Rb2KCrI6 (space group P-3m1) | HSE06 | density: 3.380 g/cm³ | mean distance to the nearest neighbour: 3.032 Å | lattice constant a: 8.218 Å | lattice constant c: 8.599 Å | mean distance from the K site to its 6 nearest neighbours: 3.507 Å
AsCl3 (space group P21/c), pressurized to 8 GPa | rev-vdW-DF2 | density: 3.674 g/cm³ | mean distance to the nearest neighbour: 2.241 Å | mean distance from the As site to its 4 nearest neighbours: 2.391 Å
Si3TeO8 (space group C2) | PBEsol | density: 3.375 g/cm³ | mean distance to the nearest neighbour: 1.647 Å | lattice constant a: 7.681 Å | lattice constant b: 5.977 Å | lattice constant c: 7.361 Å | β of the conventional cell: 98.28 °
Lu3MoO (space group R-3c) | r2SCAN | density: 11.02 g/cm³ | mean distance to the nearest neighbour: 2.439 Å | lattice constant a: 6.486 Å | lattice constant c: 15.81 Å | mean distance from the Mo site to its 3 nearest neighbours: 2.974 Å
BaGe3S4 (space group Cmmm) | r2SCAN | density: 4.338 g/cm³ | mean distance to the nearest neighbour: 2.769 Å | lattice constant a: 8.111 Å | lattice constant b: 11.37 Å | lattice constant c: 4.013 Å | mean distance from the Ge site to its 6 nearest neighbours: 2.801 Å
TiTa2NiAl8 (space group Pmm2) | r2SCAN | density: 6.249 g/cm³ | mean distance to the nearest neighbour: 2.667 Å | lattice constant a: 3.916 Å | lattice constant b: 3.918 Å | lattice constant c: 11.85 Å | mean distance from the Ni site to its 12 nearest neighbours: 2.722 Å
HfIr2NiGe2 (space group P-4m2) | PBEsol | density: 13.74 g/cm³ | mean distance to the nearest neighbour: 2.567 Å | lattice constant a: 3.734 Å | lattice constant c: 6.647 Å | mean distance from the Ir site to its 9 nearest neighbours: 2.655 Å
Ti2Si2WC5 (space group P3m1) | r2SCAN | density: 5.484 g/cm³ | mean distance to the nearest neighbour: 1.944 Å | lattice constant a: 3.185 Å | lattice constant c: 13.64 Å | mean distance from the W site to its 4 nearest neighbours: 2.047 Å
VHg (space group R-3m) | PBEsol (remark: not the ground state) | density: 12.37 g/cm³ | mean distance to the nearest neighbour: 2.866 Å | lattice constant a: 2.893 Å | lattice constant c: 13.97 Å | shortest distance from Hg to another atom: 2.866 Å
IrCo2RuSi4 (space group Pmmm) | r2SCAN | density: 9.241 g/cm³ | mean distance to the nearest neighbour: 2.488 Å | lattice constant a: 3.252 Å | lattice constant b: 3.800 Å | lattice constant c: 7.612 Å | mean distance from the Ru site to its 14 nearest neighbours: 2.662 Å
YAlTa2O8 (space group P2) | r2SCAN | density: 7.292 g/cm³ | mean distance to the nearest neighbour: 1.939 Å | lattice constant a: 4.795 Å | lattice constant b: 5.648 Å | lattice constant c: 5.095 Å | β of the conventional cell: 91.44 °
Ir5Au (space group P4/mmm) | r2SCAN | density: 21.62 g/cm³ | mean distance to the nearest neighbour: 2.695 Å | lattice constant a: 2.745 Å | lattice constant c: 11.80 Å | mean distance from the Au site to its 12 nearest neighbours: 2.836 Å
Ti6ZnGa (space group Pm-3), (001) plane strained biaxially by +1.5% | r2SCAN | density: 5.339 g/cm³ | mean distance to the nearest neighbour: 2.601 Å | shortest distance from Zn to its first shell of neighbours: 2.810 Å | longest distance from Zn to its first shell of neighbours: 2.860 Å | strain normal to the (001) plane: -0.769 %
Mn3Pd2Ni (space group Imma) | r2SCAN | density: 8.507 g/cm³ | mean distance to the nearest neighbour: 2.601 Å | lattice constant a: 4.210 Å | lattice constant b: 6.406 Å | lattice constant c: 12.63 Å | mean distance from the Mn site to its 12 nearest neighbours: 2.756 Å
TaCo2B4 (space group Immm) | PBEsol | density: 9.787 g/cm³ | mean distance to the nearest neighbour: 1.927 Å | lattice constant a: 3.022 Å | lattice constant b: 3.107 Å | lattice constant c: 12.36 Å | mean distance from the Co site to its 7 nearest neighbours: 2.139 Å
Ru5CoPd3Pt (space group Pmm2) | PBEsol | density: 13.18 g/cm³ | mean distance to the nearest neighbour: 2.588 Å | lattice constant a: 2.667 Å | lattice constant b: 3.826 Å | lattice constant c: 13.32 Å | mean distance from the Ru site to its 12 nearest neighbours: 2.679 Å
MgZn6S7 (space group R3m) | r2SCAN | density: 3.810 g/cm³ | mean distance to the nearest neighbour: 2.338 Å | lattice constant a: 3.834 Å | lattice constant c: 65.85 Å | mean distance from the Mg site to its 4 nearest neighbours: 2.404 Å
C6H4Br2O2Te (space group Pc) | HSE06+D3 | density: 2.881 g/cm³ | mean distance to the nearest neighbour: 1.364 Å | lattice constant a: 4.194 Å | lattice constant b: 11.57 Å | lattice constant c: 9.919 Å | β of the conventional cell: 108.6 °
MgLi2SiS2Se2 (space group C2) | PBEsol | density: 2.807 g/cm³ | mean distance to the nearest neighbour: 2.280 Å | lattice constant a: 12.40 Å | lattice constant b: 5.524 Å | lattice constant c: 5.509 Å | β of the conventional cell: 115.3 °
TiWCo5RhAl4 (space group Pmmm) | PBEsol | density: 8.258 g/cm³ | mean distance to the nearest neighbour: 2.474 Å | lattice constant a: 2.857 Å | lattice constant b: 4.222 Å | lattice constant c: 12.29 Å | mean distance from the Rh site to its 14 nearest neighbours: 2.726 Å
TaB3 (space group R-3m) | r2SCAN | density: 9.919 g/cm³ | mean distance to the nearest neighbour: 1.869 Å | lattice constant a: 3.043 Å | lattice constant c: 26.73 Å | mean distance from the Ta site to its 10 nearest neighbours: 2.389 Å
Mg2PbBe2Te5 (space group R3m) | r2SCAN | density: 4.879 g/cm³ | mean distance to the nearest neighbour: 2.646 Å | lattice constant a: 4.311 Å | lattice constant c: 57.83 Å | mean distance from the Be site to its 4 nearest neighbours: 2.560 Å
CaPd6Bi (space group Cmmm), Cmmm order | r2SCAN | density: 10.80 g/cm³ | mean distance to the nearest neighbour: 2.856 Å | lattice constant a: 5.782 Å | lattice constant b: 17.42 Å | lattice constant c: 8.128 Å
Zn4HgS4Te (space group Cm) | r2SCAN | density: 5.364 g/cm³ | mean distance to the nearest neighbour: 2.397 Å | lattice constant a: 13.23 Å | lattice constant b: 3.960 Å | lattice constant c: 9.810 Å | β of the conventional cell: 120.2 °
Bi12HfO20 (space group I23) | HSE06 | density: 9.198 g/cm³ | mean distance to the nearest neighbour: 2.064 Å | lattice constant a: 10.28 Å | mean distance from the Hf site to its 4 nearest neighbours: 1.951 Å
Fe4CoRh (space group F-43m) | r2SCAN | density: 8.510 g/cm³ | mean distance to the nearest neighbour: 2.503 Å | lattice constant a: 6.699 Å | mean distance from the Fe site to its 6 nearest neighbours: 2.369 Å
Ni3Ag2Cu2 (space group C2/m) | PBEsol | density: 9.857 g/cm³ | mean distance to the nearest neighbour: 2.468 Å | lattice constant a: 8.535 Å | lattice constant b: 2.648 Å | lattice constant c: 7.751 Å | β of the conventional cell: 93.53 °
RuFe3Cd4 (space group P4/mmm) | PBEsol | density: 9.656 g/cm³ | mean distance to the nearest neighbour: 2.722 Å | lattice constant a: 3.281 Å | lattice constant c: 11.48 Å | mean distance from the Cd site to its 14 nearest neighbours: 2.906 Å
Pb3Cu2O5 (space group Immm) | r2SCAN | density: 9.456 g/cm³ | mean distance to the nearest neighbour: 2.137 Å | lattice constant a: 3.507 Å | lattice constant b: 3.963 Å | lattice constant c: 20.94 Å | mean distance from the Pb site to its first shell of neighbours: 2.642 Å
Cu3AsSeS3 (space group Ama2) | r2SCAN | density: 4.840 g/cm³ | mean distance to the nearest neighbour: 2.278 Å | lattice constant a: 7.506 Å | lattice constant b: 7.580 Å | lattice constant c: 10.63 Å
VSn2S6 (space group R-3) | r2SCAN+rVV10 | density: 4.136 g/cm³ | mean distance to the nearest neighbour: 2.425 Å | lattice constant a: 6.232 Å | lattice constant c: 17.22 Å | mean distance from the V site to its 6 nearest neighbours: 2.384 Å
ScBi3Ti2O9 (space group C2/m) | PBEsol | density: 7.908 g/cm³ | mean distance to the nearest neighbour: 2.017 Å | lattice constant a: 16.74 Å | lattice constant b: 5.491 Å | lattice constant c: 4.166 Å | β of the conventional cell: 91.51 °